Compound; System; Method; Remark; Shift in the out-of-plane dipole per cell relative to the pre-step surface (positive toward vacuum, after reaction and loss of any volatile product) [e Å]
TMS-functionalized amorphous SiO2 with 2.1 O-TMS groups/nm² and 2.1 OH groups/nm²; etch step (*O)3Si(OSi(CH3)3) + HF(g) + NH3(g) → (*O)3SiF + NH3(g) + Si(CH3)3(OH)(g) (HF replacing OSi(CH3)3, with NH3 as the proton's relay), initial d(Si-O) = 1.59, 1.61, 1.65, 1.65 Å at the reacting Si, 1.59 Å bond broken, cell area 1.45 nm²; r²SCAN+rVV10; "one patch of a glass that a learned potential made; one site of one small amorphous model"; -0.07